First-principles data

NH3/Ru(0001) with 1.9 acac nm⁻² preadsorbed, 1.59 nm² cell, acac: acetylacetonate
functional: r2SCAN+rVV10//rev-vdW-DF2
remark: the same calculation in rev-vdW-DF2 missed its lab check on clean surfaces
adsorption energy (negative if bound): -1.72 eV

gas-phase dissociation AlMe(OMe)⁺ → Al(OMe)⁺ + CH3
functional: ωB97M-V//ωB97X-D3(BJ)
remark: not checked against measurements
dissociation energy at 0 K: 3.83 eV

reaction 3 Ir(CH2CHCH2)3(g) + 5 SiH4(g) → Ir3Si5(s) + 9 CH3CHCH2(g) + 11/2 H2(g)
functional: r2SCAN+rVV10//rev-vdW-DF2
remark: this method missed its lab check, putting depositions too far uphill
electronic reaction energy: -13.12 eV
reaction free energy with each gas at 1 bar (200 °C): -17.67 eV
reaction free energy with each gas at 1 bar (300 °C): -18.69 eV
reaction free energy with each gas at 1 bar (400 °C): -19.70 eV

Al_5/α-cristobalite SiO2(101) with 4.9 single Si–OH groups per nm², unreacted with the surface
functional: PBEsol
remark: the same calculation in r2SCAN+rVV10 missed its lab check; may include a change of the surface itself; rests on an intact structure that is metastable against reacting with the surface
energy of the heaped or upright form less the flat-lying form: -0.20 eV

amorphous In-Ga-Zn oxide (In:Ga:Zn = 1:3:6), O atom (neighbours Ga at 1.82 Å (which has 4 O), Zn at 1.90 Å (4 O), Ga at 2.06 Å (5 O)), defect-free, quenched sample 3, 1 eV broadening, energy scale calibrated to ZnO's measured peak
functional: r2SCAN with a full core hole
remark: not checked against measurements; a learned potential made the glass
peak cross-section of the O K-edge absorption (1st of 4 peaks): 0.88 Mb
peak cross-section of the O K-edge absorption (2nd of 4 peaks): 0.98 Mb
peak cross-section of the O K-edge absorption (3rd of 4 peaks): 0.66 Mb
peak cross-section of the O K-edge absorption (4th of 4 peaks): 0.42 Mb

fluorinated monoclinic HfO2(001), with 7.6 bridging F per nm², recoil ejection of Hf from the surface, kick along the outward normal to the Hf atom, which has 4 Hf-O and 2 Hf-F bonds to the surface and lies 1.13 Å below the highest atom, 1.06 nm² cell at 0 K, one trajectory after a recoil of 17.35 eV
functional: r2SCAN molecular dynamics
remark: may be off, as the trajectory didn't conserve energy well
force pulling the Hf back (at 138.08 fs): 2.36 eV/Å
force pulling the Hf back (at 181.38 fs): -1.24 eV/Å
force pulling the Hf back (at 225.27 fs): 0.60 eV/Å
force pulling the Hf back (at 278.78 fs): 0.19 eV/Å
force pulling the Hf back (at 330.17 fs): -3.34 eV/Å
force pulling the Hf back (at 371.67 fs): -0.70 eV/Å

substitutional fluorine on the oxygen site in an orthorhombic Hf0.5Zr0.5O2 capacitor with TiN(111) top and bottom electrodes, 8.6 Å from the electrode's outer plane at interface 2, in the orthorhombic Hf0.5Zr0.5O2, at a site bonded to 2 Hf + 1 Zr, 6.3×10¹³ per cm²
functional: LAK
remark: one site in one model; far spins add noise; not checked against measurements
formation energy at the electrode's Fermi level (against F2 molecules and O2 molecules): 0.79 eV

InGaZnO4 (space group P2/m), Ta on Ga's site, Ga and Zn ordered in rows, charge +2, atom: O with 1 Ta at 1.85 Å and 2 Zn at 2.03 Å, 1.9 Å from the defect
functional: r2SCAN ΔSCF
remark: such values missed their lab check
core-level O 1s binding-energy shift (relative to the same site in the perfect crystal): 1.44 eV
core-level O 1s binding-energy shift (relative to the mean over O's sites in the perfect crystal): 1.51 eV
initial-state part of the O 1s shift (relative to the same site in the perfect crystal): 1.53 eV
final-state (screening) part of the O 1s shift (relative to the same site in the perfect crystal): -0.09 eV

scandium trialuminide (Al3Sc) (space group Pm-3m), unsupported 1.18-nm-thick nanosheet with (111) faces, made, 5 atomic layers, with 3.5 F atoms/nm² adsorbed in an ordered layer on the top face, 300 K, current along [10-1], by projection on atomic spheres
functional: r2SCAN
share of the ballistic conductance (on the adsorbed F): 1.2 %
share of the ballistic conductance (layer 1 from the top, Al/Sc): 21.5 %
share of the ballistic conductance (layer 2 from the top, Al/Sc): 18.8 %
share of the ballistic conductance (layer 3 from the top, Al/Sc): 16.2 %
share of the ballistic conductance (layer 4 from the top, Al/Sc): 20.1 %
share of the ballistic conductance (layer 5 from the top, Al/Sc): 22.3 %

porous carbon-doped oxide (SiCOH) with a methyl-to-silicon ratio of 2:3 (Si27C18O45H54 supercell), one Kr atom, at one cell's bottleneck, centred 2.69 Å from the nearest atom of the undisturbed glass, closest contact Kr to H 2.78 Å
functional: rev-vdW-DF2 on r2SCAN+rVV10 geometries
remark: not checked against measurements; the glass is a bond-switching model
barrier to permeation (highest point of the easiest path through the glass, relative to the free gas): -0.10 eV
barrier to diffusion (highest point of the easiest path through the glass, relative to the lowest site): 0.15 eV

the reaction Me-amd* + N2H4* → HMe-amd* + NH2NH* on Ni(111), HMe-amd: N,N'-dimethylacetamidine, Me-amd: N,N'-dimethylacetamidinate
functional: harmonic transition-state theory on optB88-vdW//rev-vdW-DF2
remark: the same calculation in rev-vdW-DF2 missed its lab check on barriers
log10 of the forward rate constant in s⁻¹ (200 °C, per site at unit coverages): 6.0
log10 of the forward rate constant in s⁻¹ (300 °C, per site at unit coverages): 6.9
log10 of the forward rate constant in s⁻¹ (400 °C, per site at unit coverages): 7.5
log10 of the backward rate constant in s⁻¹ (300 °C, per site at unit coverages): 7.0

amorphous HfO2 film on amorphous In2O3, added F atom (bonded to 1 Hf at 2.09 Å and 2 In at 2.29 to 2.31 Å; 0.3 Å into the amorphous In2O3 from the interface) at an O vacancy with added 2 F (charge 0; 0.8 Å into the amorphous In2O3 from the interface) in a stack
functional: HSE06 ΔSCF
remark: atoms' shifts narrowly missed their lab check; one small model of the interface
core-level F 1s binding energy (from the valence band maximum of amorphous In2O3, calibrated to one measured line): 682.12 eV

amorphous In-Ga oxide (In:Ga = 1:5), Ga atom (bonded to 4 O; 3.55 Å from the defect) at an O vacancy holding one H (charge +1; as H on metal; the missing O was bonded to 1 In and 3 Ga; nearest metals Ga at 2.0 Å, In at 2.3 Å, Ga at 2.4 Å, Ga at 2.9 Å and In at 3.6 Å)
functional: r2SCAN
remark: not checked against measurements; a learned potential made the glass; without the cell's charged background, about 0.2 eV higher per unit of positive charge; with the core hole its sign may differ
initial-state Ga 1s binding-energy shift (relative to its element's mean in the defect-free film): -0.11 eV
initial-state Ga 1s binding-energy shift (relative to the same atom without the defect): -0.16 eV

zinc-blende SiGe (space group F-43m), interstitial C, an ordered alloy, charge 0, C2v symmetry, atom: the defect's C, with 2 Si and 1 Ge as neighbours
functional: r2SCAN
on-site force constant (stiffest axis, with all other atoms held): 35.4 eV/Å²
on-site force constant (middle axis, with all other atoms held): 24.3 eV/Å²
on-site force constant (softest axis, with all other atoms held): 1.04 eV/Å²

Ta (space group Im-3m), Ag on Ta's site at the top of the slip by 1/2[1-11] on (110)
functional: r2SCAN
remark: not checked against measurements
segregation energy (on the site nearest the fault plane, negative if bound): 0.033 eV
change in the fault energy per 1% of sites (estimated for a dilute random solution): 7.6 mJ/m²

a 2-atom Ir cluster on W(110), lowest form found, unreacted with the surface
functional: RPBE
remark: the same calculation in r2SCAN+rVV10 missed its lab check
binding energy per atom against isolated adatoms (positive if bound): -0.03 eV
energy to detach one atom as an isolated adatom: -0.06 eV
energy per atom relative to the bulk metal: -0.44 eV
binding energy per atom against free atoms (positive if bound): 6.97 eV